With PET-OMat-S (machine-learned potential), we obtain for a neutral Fe-on-Pt antisite in FeCo2PtN in P4/mmm (30-atom cell, from the pure elements) an E$_{form}$ of 0.45 eV.